Calculated properties

| crystal | space group | case | functional | volume [Å³/atom] |
|---|---|---|---|---|
| tetragonal Nb-Co-Pt compound NbCo$_2$Pt | P4/mmm, #123 | -2% [110] uniaxial strain | PBEsol | 13 |